{"compound": "stannite-type SnCdCu2Se4", "system": "oxygen at the selenium position, substituted fraction x = 1/16", "method": "DFT-r2SCAN", "cell parameter a [angstrom]": 5.801, "lattice parameter c [angstrom]": 11.27, "avg. dopant–NN distance (4 neighbors) [angstrom]": 2.137, "relative variation of the volume per atom [%]": -3.508}
{"compound": "InScSi2O7", "space_group": "Imma", "method": "SevenNet-0 (machine-learned potential)", "Debye temperature from elastic constants [K]": 721.5}
{"compound": "VTl2AgCl6", "system": "slab cut parallel to the (10-10) plane, about 12 Å thick, orientation given in the ordered crystal's axes, with iodine in place of the outermost chlorine", "method": "DFT-r2SCAN", "VBM depth below vacuum [eV]": 5.79}
{"compound": "CaPdZnGa", "space_group": "R3m", "system": "(11-20) surface, 8.7 Å film", "method": "DFT-r2SCAN", "average nearest-neighbor distance [angstrom]": 2.622, "extent of the slab's atomic coordinates along the surface normal [angstrom]": 6.615, "minimum nearest-neighbour distance [angstrom]": 2.468}
{"compound": "Ag2SiTe3", "space_group": "Imm2", "method": "PET-OMat-S (machine-learned potential)", "bulk modulus B0 [GPa]": 39}
{"compound": "CuSrP", "space_group": "P-6m2", "system": "(11-20) facet, 18.2 Å thick layer", "method": "DFT-PBEsol", "calculated bandgap energy [eV]": 0.00}
{"compound": "Co4IrPtPd2Si4", "space_group": "I-42m", "method": "DFT-PBEsol", "formation enthalpy [eV/atom]": -0.46}
{"compound": "ZnIrSrO5", "space_group": "C2/c", "system": "neutral oxygen vacancy (site 2 of 3), relative to the pure elements, supercell of 32 atoms", "method": "DFT-PBEsol", "remark": "doubtful: the cells may be in different spin or electronic states, so their differences needn't come from the stated change", "E_form [eV]": 2.42}
{"compound": "RuNaRb2F6", "space_group": "Fm-3m", "system": "(110) facet, 12.0 Å thick layer", "method": "DFT-r2SCAN", "E_vac − E_CBM [eV]": 3.99}
{"compound": "GaCuTa4", "space_group": "P4/mcc", "system": "tungsten at the tantalum position, substituted fraction x = 1/16", "method": "optB86b-vdW", "DOS within ~0.4 eV of EF [states/eV per atom]": 0.747}
{"compound": "VMg4O5", "space_group": "I4/m", "system": "(001) facet, 4.2 Å thick layer", "method": "N12-SX", "remark": "not the ground state", "VBM depth below vacuum [eV]": 2.61}
{"compound": "Sn3Pt2Sc3", "space_group": "P31m", "method": "BEEF-vdW", "DOS within ~0.4 eV of EF [states/eV per atom]": 0.481}
{"compound": "Ga10Rh3IrBa2", "space_group": "Cm", "method": "DFT-r2SCAN", "mass per unit volume [g/cm³]": 7.627, "average nearest-neighbor distance [angstrom]": 2.566, "cell parameter a [angstrom]": 11.49, "lattice constant b [angstrom]": 7.121, "lattice parameter c [angstrom]": 8.432, "conventional unit-cell parameter β [°]": 111.6}
{"compound": "Ti5Co6Cu", "space_group": "C2/m", "system": "neutral Co vacancy (13-fold site), 24-atom cell, from the pure elements", "method": "DFT (LDA)", "remark": "doubtful: it includes the strain energy of another functional's geometry", "E_form [eV]": 1.09}
{"compound": "BaMn2Ge2", "space_group": "I4/mmm", "system": "(100) surface, 6.0 Å film", "method": "DFT-HSE06", "remark": "doubtful", "work function [eV]": 3.16}
{"compound": "Au4Y4Si3Ge", "space_group": "Cm", "method": "PET-OMAD-S (machine-learned potential)", "Hill-averaged shear modulus GH [GPa]": 46.48, "Young's modulus E in the Hill approximation [GPa]": 120.1, "largest normal-mode wavenumber at the simulation cell's Brillouin-zone center [cm-1]": 336.4, "enthalpy of mixing ΔH_mix from the P63mc end members YAuSi and YAuGe [meV per atom]": 3.200, "Voigt-Reuss-Hill Poisson ratio ν_VRH": 0.292, "longitudinal sound velocity vl (polycrystalline) [km/s]": 4.184}
{"compound": "Rh8Nb", "space_group": "I4/mmm", "system": "(100) facet, 8.1 Å thick layer", "method": "DFT-HSE06", "work function [eV]": 4.25}
{"compound": "SnCuAgTe3", "space_group": "P21/m", "system": "(010) facet, 4.3 Å thick layer", "method": "DFT-r2SCAN", "E_vac − E_CBM [eV]": 4.47}
{"compound": "ZnCuHf", "space_group": "P31m", "system": "indium at the zinc position, substituted fraction x = 1/9", "method": "SCAN+rVV10", "remark": "doubtful: it includes the strain energy of another functional's geometry", "ΔE_sub [eV]": 0.07}
{"compound": "GaPd2La", "space_group": "P63/mmc", "system": "(10-10) facet, 11.4 Å thick layer", "method": "OFR2", "DOS within ~0.2 eV of EF [states/eV per atom]": 0.586}
{"compound": "Al4Ga3P7", "space_group": "R3", "system": "neutral phosphorus-on-gallium antisite defect, 28-atom supercell", "method": "RS-DDH", "calculated largest energy gap near the Fermi level [eV]": 1.080, "calculated highest occupied to lowest unoccupied eigenvalue gap [eV]": 0.818}
{"compound": "IrRuSr8O12", "space_group": "R-3", "method": "PBEsol+SOC", "magnetization M [μB/atom]": 0.13}
{"compound": "Pt2SnS2Se4", "space_group": "Cm", "system": "neutral selenium vacancy (site 2 of 4), relative to the pure elements, supercell of 36 atoms", "method": "HSE06+D3(BJ)", "remark": "doubtful: it includes the strain energy of another functional's geometry", "E_form [eV]": 2.58}
{"compound": "SnAl2Br6", "space_group": "R3", "method": "SOGGA11", "calculated bandgap energy [eV]": 2.73}